Simulation summary

With HISS, we obtain for host O atom near the interface of a-HfO2 on a-In2O3 (1.6 Å into the amorphous In2O3 from interface 2, total charge +1, reaction: O-H → H on another O, sought towards the channel's middle) (remark: one path at one site in one model; not checked against measurements) a reverse energy barrier of 0.63 eV.
With r2SCAN, we obtain for host O atom near the interface of a-SiO2 on a-InGaZnO4 (6.4 Å into the amorphous InGaZnO4 from interface 1, total charge +1, reaction: O-H → H on another O, sought towards the channel's middle) (remark: one path at one site in one model; not checked against measurements) a reverse energy barrier of 0.30 eV.
With HSE06-D3(BJ)//r2SCAN+rVV10, we obtain for the etch step F2(g) → F (near the surface, with no covalent bond to it) + F (on its neighbour Si), with the surface's C-Si parted (the first reaction of F2 near the C-Si back bond of (*Si)3CF) on 4H-SiC(000-1), with one F on each top C atom (0.98 nm² surface cell) (remark: r2SCAN+rVV10 missed its lab check on barriers; another bond may react more easily; its electronic state is in doubt; on the hexagonally stacked one of this polytype's two terraces) a reverse activation barrier, Ea,rev of 1.50 eV.
Calculations on host O atom near the interface of a-HfO2 on a-In3GaZn2O8 (0.4 Å into the amorphous HfO2 from interface 1, total charge +1, reaction: O-H → H on another O, sought towards the channel's middle) with r2SCAN (remark: one path at one site in one model; not checked against measurements) yield a reverse energy barrier of 0.36 eV.
Calculations on Ge dangling bond with two Ge and one O back bonds near the Ge(001)/SiO2 interface (0.6 Å into the Ge from interface 1, total charge 0, reaction: Ge• + H2O → Ge-OH + H) with HISS (remark: one path at one site in one model; the bonds that change differ from those named; the released atom ends up bonded, not free; an end point may not be fully relaxed; not checked against measurements) yield a reverse energy barrier of 0.40 eV.
With rev-vdW-DF2//r2SCAN+rVV10, we obtain for the ligand transfer F* + SiCl4 → Cl* + SiFCl3, which hands Cl to a top Ga atom (originally bonded to 3 F and 2 O; already with 2 Cl in place of as many F) on fluorinated (010)-oriented beta-phase Ga2O3, fluorine areal density 11.6×10¹⁴ cm⁻² (1.37 nm² surface cell) (remark: r2SCAN+rVV10 missed its lab check on barriers; other bonds change too; the surface is metastable, as it has a lower form) a reverse activation energy from the adsorbed products of 2.28 eV.
Calculations on an O vacancy near the interface of amorphous Al2O3 on the (001) surface of bixbyite In2O3 (1.1 Å into the amorphous Al2O3 from interface 2, total charge +1, reaction: H in the O vacancy → the vacancy + H on a nearby anion) with HISS (remark: one path at one site in one model; an end point may not be fully relaxed; more than one step, with one saddle converged; the products have a lower arrangement; not checked against measurements) yield a reverse energy barrier of 0.94 eV.
With r2SCAN+rVV10, we obtain for a Si dangling bond (backed by two Si and one Ge, a centre of the Pb family) near the interface of SiO2 on Si0.75Ge0.25(001) pseudomorphic to Si (0.9 Å into the Si0.75Ge0.25 from interface 1, total charge 0, reaction: Si-H + H2O → Si-OH + H2) (remark: one path at one site in one model; an end point may not be fully relaxed; not checked against measurements) a reverse energy barrier of 1.80 eV.